Relaxed structures from a DFT study of the etch step *Ru + *Cl → RuCl(g) (the Ru is an adatom, and takes Cl from the terrace) on RuAl(110) with 1.0 Cl per nm² on its terrace

They can include metastable forms and reference structures, such as a clean host or a free molecule. Learned potentials proposed many of the starting structures, and made any amorphous part.

A slab (Al32ClRu33), relaxed in r2SCAN+rVV10 with the first 32 atoms held:
66
Lattice="11.9071 0 0 -5.9535 8.4196 0 0 0 20" pbc="T T F"
Al 1.488 0 6
Al 4.465 0 6
Al 7.442 0 6
Al 10.419 0 6
Ru 0 2.105 6
Ru 2.977 2.105 6
Ru 5.954 2.105 6
Ru 8.93 2.105 6
Al -1.488 4.21 6
Al 1.488 4.21 6
Al 4.465 4.21 6
Al 7.442 4.21 6
Ru -2.977 6.315 6
Ru 0 6.315 6
Ru 2.977 6.315 6
Ru 5.954 6.315 6
Ru 0 0 8.105
Ru 2.977 0 8.105
Ru 5.954 0 8.105
Ru 8.93 0 8.105
Al -1.488 2.105 8.105
Al 1.488 2.105 8.105
Al 4.465 2.105 8.105
Al 7.442 2.105 8.105
Ru -2.977 4.21 8.105
Ru 0 4.21 8.105
Ru 2.977 4.21 8.105
Ru 5.954 4.21 8.105
Al -4.465 6.315 8.105
Al -1.488 6.315 8.105
Al 1.488 6.315 8.105
Al 4.465 6.315 8.105
Al 1.431 4.214 10.12
Al 4.465 4.204 10.144
Al 7.499 4.214 10.119
Al 1.474 0.001 10.194
Al 4.465 0 10.184
Al 7.456 0.001 10.194
Al 10.419 0.009 10.232
Ru 0.001 2.093 10.185
Ru 2.987 2.122 10.24
Ru 5.944 2.122 10.24
Ru 8.93 2.093 10.185
Al -1.488 4.215 10.21
Ru -2.975 6.329 10.192
Ru -0.002 6.329 10.192
Ru 2.991 6.299 10.237
Ru 5.939 6.299 10.237
Al -1.489 2.193 12.248
Al 1.468 2.041 12.286
Al 7.462 2.041 12.286
Ru 0.061 4.208 12.291
Ru 2.894 4.181 12.265
Ru 6.037 4.181 12.266
Ru 8.869 4.208 12.291
Al -1.488 6.255 12.308
Al 1.505 6.334 12.301
Al 7.425 6.335 12.301
Ru -2.984 8.361 12.276
Ru 0.008 8.361 12.276
Ru 8.962 0.033 12.366
Ru 11.875 0.033 12.366
Al 4.465 1.961 12.379
Al 4.465 6.25 12.367
Ru 4.465 3.899 13.947
Cl 4.465 7.765 14.258

A slab (Al32ClRu33, net moment 6.3 μB), relaxed in r2SCAN+rVV10 with the first 32 atoms held:
66
Lattice="11.9071 0 0 -5.9535 8.4196 0 0 0 20" pbc="T T F"
Al 1.488 0 6
Al 4.465 0 6
Al 7.442 0 6
Al 10.419 0 6
Ru 0 2.105 6
Ru 2.977 2.105 6
Ru 5.954 2.105 6
Ru 8.93 2.105 6
Al -1.488 4.21 6
Al 1.488 4.21 6
Al 4.465 4.21 6
Al 7.442 4.21 6
Ru -2.977 6.315 6
Ru 0 6.315 6
Ru 2.977 6.315 6
Ru 5.954 6.315 6
Ru 0 0 8.105
Ru 2.977 0 8.105
Ru 5.954 0 8.105
Ru 8.93 0 8.105
Al -1.488 2.105 8.105
Al 1.488 2.105 8.105
Al 4.465 2.105 8.105
Al 7.442 2.105 8.105
Ru -2.977 4.21 8.105
Ru 0 4.21 8.105
Ru 2.977 4.21 8.105
Ru 5.954 4.21 8.105
Al -4.465 6.315 8.105
Al -1.488 6.315 8.105
Al 1.488 6.315 8.105
Al 4.465 6.315 8.105
Al 1.434 4.214 10.11
Al 7.496 4.214 10.11
Al 1.476 0.002 10.197
Al 4.465 0.004 10.173
Al 7.454 0.002 10.197
Al 10.419 0.01 10.226
Ru 0.003 2.094 10.186
Ru 2.986 2.121 10.238
Ru 5.945 2.121 10.238
Ru 8.928 2.094 10.186
Al -1.488 4.215 10.208
Al 4.465 4.207 10.154
Ru -2.975 6.332 10.196
Ru -0.002 6.332 10.196
Ru 2.989 6.299 10.241
Ru 5.942 6.299 10.241
Al -1.488 2.207 12.244
Al 1.468 2.025 12.29
Al 7.463 2.026 12.29
Ru 0.082 4.21 12.289
Ru 2.864 4.191 12.27
Ru 6.066 4.191 12.27
Ru 8.848 4.211 12.289
Al -1.488 6.239 12.305
Al -4.471 6.37 12.305
Al 1.494 6.37 12.305
Ru -2.953 8.379 12.285
Ru -0.024 8.379 12.285
Ru 8.973 0.037 12.366
Ru 11.864 0.037 12.366
Al 4.465 2.035 12.369
Al 4.466 6.259 12.37
Ru 4.465 4.047 13.983
Cl 4.465 7.807 14.285

A slab (Al32ClRu33), relaxed in r2SCAN+rVV10 with the first 32 atoms held:
66
Lattice="11.9071 0 0 -5.9535 8.4196 0 0 0 20" pbc="T T F"
Al 1.488 0 6
Al 4.465 0 6
Al 7.442 0 6
Al 10.419 0 6
Ru 0 2.105 6
Ru 2.977 2.105 6
Ru 5.954 2.105 6
Ru 8.93 2.105 6
Al -1.488 4.21 6
Al 1.488 4.21 6
Al 4.465 4.21 6
Al 7.442 4.21 6
Ru -2.977 6.315 6
Ru 0 6.315 6
Ru 2.977 6.315 6
Ru 5.954 6.315 6
Ru 0 0 8.105
Ru 2.977 0 8.105
Ru 5.954 0 8.105
Ru 8.93 0 8.105
Al -1.488 2.105 8.105
Al 1.488 2.105 8.105
Al 4.465 2.105 8.105
Al 7.442 2.105 8.105
Ru -2.977 4.21 8.105
Ru 0 4.21 8.105
Ru 2.977 4.21 8.105
Ru 5.954 4.21 8.105
Al -4.465 6.315 8.105
Al -1.488 6.315 8.105
Al 1.488 6.315 8.105
Al 4.465 6.315 8.105
Al 1.422 4.21 10.105
Al 4.464 4.211 10.14
Al 7.509 4.211 10.107
Al 4.472 0.008 10.177
Al 7.443 0.007 10.241
Ru -0.002 2.088 10.185
Ru 2.979 2.129 10.244
Ru 5.943 2.128 10.243
Ru 8.94 2.089 10.184
Al -1.489 4.21 10.211
Ru -2.969 6.33 10.188
Ru -0.006 6.333 10.19
Ru 5.946 6.291 10.246
Al -4.463 8.417 10.199
Al 4.457 8.414 10.173
Ru 2.979 6.293 10.256
Al 7.468 2.108 12.244
Ru 11.835 0.035 12.276
Al 1.482 2.003 12.297
Al -1.513 2.175 12.291
Ru 0.056 4.175 12.291
Ru 2.847 4.181 12.259
Ru 6.068 4.235 12.252
Ru 8.878 4.229 12.291
Al -1.472 6.239 12.292
Al 1.452 6.296 12.258
Al -4.452 6.407 12.302
Ru -2.905 8.393 12.28
Ru 5.939 0.002 12.382
Ru 8.966 0.048 12.383
Al 4.483 2.059 12.388
Al 4.458 6.346 12.389
Ru 4.454 4.166 13.908
Cl 1.522 7.747 14.203

A slab (Al32ClRu33, net moment 5.9 μB), relaxed in r2SCAN+rVV10 with the first 32 atoms held:
66
Lattice="11.9071 0 0 -5.9535 8.4196 0 0 0 20" pbc="T T F"
Al 1.488 0 6
Al 4.465 0 6
Al 7.442 0 6
Al 10.419 0 6
Ru 0 2.105 6
Ru 2.977 2.105 6
Ru 5.954 2.105 6
Ru 8.93 2.105 6
Al -1.488 4.21 6
Al 1.488 4.21 6
Al 4.465 4.21 6
Al 7.442 4.21 6
Ru -2.977 6.315 6
Ru 0 6.315 6
Ru 2.977 6.315 6
Ru 5.954 6.315 6
Ru 0 0 8.105
Ru 2.977 0 8.105
Ru 5.954 0 8.105
Ru 8.93 0 8.105
Al -1.488 2.105 8.105
Al 1.488 2.105 8.105
Al 4.465 2.105 8.105
Al 7.442 2.105 8.105
Ru -2.977 4.21 8.105
Ru 0 4.21 8.105
Ru 2.977 4.21 8.105
Ru 5.954 4.21 8.105
Al -4.465 6.315 8.105
Al -1.488 6.315 8.105
Al 1.488 6.315 8.105
Al 4.465 6.315 8.105
Al 1.432 4.207 10.11
Al 7.498 4.213 10.112
Al 4.476 0.004 10.177
Al 7.443 0.008 10.235
Ru 0 2.088 10.186
Ru 2.981 2.121 10.236
Ru 5.94 2.123 10.233
Ru 8.938 2.093 10.183
Al -1.49 4.211 10.208
Al 4.464 4.212 10.154
Ru -2.971 6.33 10.192
Ru -0.002 6.331 10.195
Ru 5.947 6.298 10.243
Al -4.463 8.416 10.195
Al 4.454 8.415 10.178
Ru 2.977 6.298 10.253
Al 7.46 2.108 12.242
Ru 11.846 0.037 12.28
Al 1.487 2.009 12.297
Al -1.516 2.171 12.286
Ru 0.062 4.17 12.286
Ru 2.866 4.178 12.269
Ru 6.056 4.234 12.272
Ru 8.868 4.231 12.29
Al -1.47 6.238 12.294
Al 1.457 6.289 12.271
Al -4.452 6.408 12.307
Ru -2.902 8.4 12.283
Ru 5.935 0.012 12.374
Ru 8.956 0.056 12.374
Al 4.486 2.089 12.376
Al 4.455 6.351 12.382
Ru 4.455 4.25 13.986
Cl 1.521 7.715 14.21

A slab (Al32ClRu33, net moment 6.3 μB), relaxed in r2SCAN+rVV10 with the first 32 atoms held:
66
Lattice="11.9071 0 0 -5.9535 8.4196 0 0 0 22.5" pbc="T T F"
Al 1.488 0 6
Al 4.465 0 6
Al 7.442 0 6
Al 10.419 0 6
Ru 0 2.105 6
Ru 2.977 2.105 6
Ru 5.954 2.105 6
Ru 8.93 2.105 6
Al -1.488 4.21 6
Al 1.488 4.21 6
Al 4.465 4.21 6
Al 7.442 4.21 6
Ru -2.977 6.315 6
Ru 0 6.315 6
Ru 2.977 6.315 6
Ru 5.954 6.315 6
Ru 0 0 8.105
Ru 2.977 0 8.105
Ru 5.954 0 8.105
Ru 8.93 0 8.105
Al -1.488 2.105 8.105
Al 1.488 2.105 8.105
Al 4.465 2.105 8.105
Al 7.442 2.105 8.105
Ru -2.977 4.21 8.105
Ru 0 4.21 8.105
Ru 2.977 4.21 8.105
Ru 5.954 4.21 8.105
Al -4.465 6.315 8.105
Al -1.488 6.315 8.105
Al 1.488 6.315 8.105
Al 4.465 6.315 8.105
Al 1.435 4.214 10.109
Al 7.496 4.214 10.109
Al 1.476 0.002 10.197
Al 4.465 0.005 10.172
Al 7.454 0.002 10.197
Al 10.419 0.011 10.224
Ru 0.003 2.095 10.187
Ru 2.985 2.122 10.239
Ru 5.945 2.122 10.239
Ru 8.928 2.094 10.187
Al -1.488 4.215 10.209
Al 4.465 4.207 10.153
Ru -2.975 6.332 10.196
Ru -0.002 6.332 10.196
Ru 2.989 6.299 10.241
Ru 5.942 6.299 10.241
Al -1.489 2.211 12.244
Al 1.468 2.021 12.29
Al 7.462 2.021 12.29
Ru 0.087 4.211 12.289
Ru 2.862 4.19 12.27
Ru 6.068 4.19 12.27
Ru 8.843 4.211 12.289
Al -1.488 6.235 12.305
Al -4.473 6.374 12.306
Al 1.496 6.374 12.306
Ru -2.949 8.378 12.285
Ru -0.027 8.378 12.286
Ru 8.978 0.038 12.364
Ru 11.86 0.037 12.365
Al 4.465 2.036 12.369
Al 4.465 6.256 12.371
Ru 4.467 4.045 13.984
Cl 4.466 7.801 14.286

A slab (Al32ClRu33, net moment 3.7 μB), relaxed in r2SCAN+rVV10 with the first 32 atoms held:
66
Lattice="11.9071 0 0 -5.9535 8.4196 0 0 0 22.5" pbc="T T F"
Al 1.488 0 6
Al 4.465 0 6
Al 7.442 0 6
Al 10.419 0 6
Ru 0 2.105 6
Ru 2.977 2.105 6
Ru 5.954 2.105 6
Ru 8.93 2.105 6
Al -1.488 4.21 6
Al 1.488 4.21 6
Al 4.465 4.21 6
Al 7.442 4.21 6
Ru -2.977 6.315 6
Ru 0 6.315 6
Ru 2.977 6.315 6
Ru 5.954 6.315 6
Ru 0 0 8.105
Ru 2.977 0 8.105
Ru 5.954 0 8.105
Ru 8.93 0 8.105
Al -1.488 2.105 8.105
Al 1.488 2.105 8.105
Al 4.465 2.105 8.105
Al 7.442 2.105 8.105
Ru -2.977 4.21 8.105
Ru 0 4.21 8.105
Ru 2.977 4.21 8.105
Ru 5.954 4.21 8.105
Al -4.465 6.315 8.105
Al -1.488 6.315 8.105
Al 1.488 6.315 8.105
Al 4.465 6.315 8.105
Al -1.555 4.21 10.119
Al 4.532 4.21 10.119
Al 1.488 0.007 10.182
Al 4.465 0 10.194
Al 10.419 0 10.194
Ru 0.004 2.129 10.241
Ru 2.973 2.129 10.242
Ru 5.959 2.092 10.189
Ru 8.925 2.092 10.188
Al 1.488 4.21 10.154
Al 7.441 4.21 10.217
Ru -2.982 6.328 10.188
Ru 0.004 6.29 10.241
Ru 2.973 6.291 10.241
Ru 5.959 6.328 10.188
Al 1.488 8.412 10.181
Ru 5.98 0.018 12.29
Ru 8.904 0.019 12.29
Al 4.485 2.055 12.299
Al 10.399 2.055 12.299
Al 7.442 2.154 12.291
Ru -2.934 4.21 12.303
Ru -0.098 4.21 12.256
Ru 3.075 4.21 12.256
Ru 5.911 4.21 12.304
Al 7.442 6.266 12.291
Al -1.508 6.364 12.299
Al 4.485 6.365 12.299
Ru -5.927 8.401 12.29
Ru -3.003 8.401 12.29
Al 1.489 2.074 12.385
Al 1.488 6.345 12.385
Ru 1.489 4.209 13.971
Cl 1.487 4.21 16.196

A slab (Al32ClRu33, net moment 7.5 μB), relaxed in r2SCAN+rVV10 with the first 32 atoms held:
66
Lattice="11.9071 0 0 -5.9535 8.4196 0 0 0 22.5" pbc="T T F"
Al 1.488 0 6
Al 4.465 0 6
Al 7.442 0 6
Al 10.419 0 6
Ru 0 2.105 6
Ru 2.977 2.105 6
Ru 5.954 2.105 6
Ru 8.93 2.105 6
Al -1.488 4.21 6
Al 1.488 4.21 6
Al 4.465 4.21 6
Al 7.442 4.21 6
Ru -2.977 6.315 6
Ru 0 6.315 6
Ru 2.977 6.315 6
Ru 5.954 6.315 6
Ru 0 0 8.105
Ru 2.977 0 8.105
Ru 5.954 0 8.105
Ru 8.93 0 8.105
Al -1.488 2.105 8.105
Al 1.488 2.105 8.105
Al 4.465 2.105 8.105
Al 7.442 2.105 8.105
Ru -2.977 4.21 8.105
Ru 0 4.21 8.105
Ru 2.977 4.21 8.105
Ru 5.954 4.21 8.105
Al -4.465 6.315 8.105
Al -1.488 6.315 8.105
Al 1.488 6.315 8.105
Al 4.465 6.315 8.105
Al 1.487 -0.001 10.192
Al 4.466 -0.001 10.192
Ru -0.019 2.108 10.175
Ru 2.977 2.109 10.222
Ru 5.973 2.108 10.175
Ru 8.93 2.101 10.182
Al -1.488 4.207 10.177
Al 1.504 4.206 10.224
Al 4.45 4.206 10.224
Al 7.442 4.207 10.177
Ru -2.977 6.301 10.2
Ru -0.005 6.306 10.197
Ru 2.977 6.307 10.204
Ru 5.958 6.306 10.197
Al 1.488 8.41 10.185
Al 4.466 8.41 10.185
Al 1.343 2.129 12.233
Al 4.611 2.129 12.233
Ru 8.93 0.015 12.288
Al 7.457 2.106 12.27
Al 10.403 2.105 12.271
Ru -2.976 4.222 12.283
Ru -0.064 4.261 12.287
Ru 6.017 4.261 12.287
Al 1.507 6.31 12.278
Al 4.447 6.311 12.278
Al -4.434 6.364 12.296
Al -1.519 6.364 12.295
Ru 0.024 8.394 12.295
Ru 5.931 8.394 12.295
Ru 2.976 0.105 12.361
Ru 2.977 4.17 12.472
Ru 2.977 2.019 14.017
Cl 2.981 4.276 14.934
